{"formula": "NiCu₂Zn₅", "sg": "#139", "xc": "r²SCAN+rVV10", "shear modulus [GPa]": 43, "Young's modulus [GPa]": 118}
{"formula": "Ca₈La₈Co₇MnNb₈O₄₈", "sg": "#1", "xc": "r²SCAN+U", "density [g/cm³]": 5.68, "energy above competing phases [meV/atom]": 1}
{"formula": "Sr₂TcO₄", "sg": "#139", "xc": "r²SCAN+rVV10", "formation energy [eV per atom]": -2.7}
{"formula": "LaAg₂Al₃", "sg": "#191", "xc": "r²SCAN", "density [g/cm³]": 6.07, "energy above competing phases [meV/atom]": -14, "cohesive energy [eV/atom]": 3.82, "states at Fermi level [per eV per atom]": 0.29}
{"formula": "Ra₃Tm₂O₆", "sg": "#139", "xc": "HSE06", "remark": "4f levels left out", "theoretical band gap [eV]": 3.7}
{"formula": "SrHfAs₂(101̄4) surface", "sg": "#166", "xc": "RPBE", "adsorption energy of CO by RPBE [eV]": -0.67}
{"formula": "Ag₂ZnSiS₄(032) surface", "sg": "#7", "xc": "r²SCAN+rVV10", "remark": "perhaps lowered by a distortion", "surface energy [J/m²]": 0.5}
{"formula": "CsNdTe₂", "sg": "#166", "xc": "HSE06", "remark": "4f levels left out", "theoretical least direct gap [eV]": 2.63, "theoretical band gap with spin-orbit coupling [eV]": 1.60}
{"formula": "CaInBr₃", "sg": "#63", "xc": "HSE06", "theoretical band gap [eV]": 3.8}
{"formula": "Sr₂CuO₂Br", "sg": "#166", "xc": "r²SCAN", "magnetic moment [μB per atom]": 0.0}
{"formula": "DyFeSi(001) surface", "sg": "#129", "xc": "BEEF-vdW, on RPBE's structures", "adsorption energy of O by BEEF-vdW [eV]": -1.86, "adsorption energy of C by BEEF-vdW [eV]": 2.44, "adsorption energy of C less that of O by BEEF-vdW [eV]": 4.30}
{"formula": "Zr₃RuO(010) surface", "sg": "#63", "xc": "r²SCAN", "adsorption energy of H by r2SCAN [eV]": -1.119}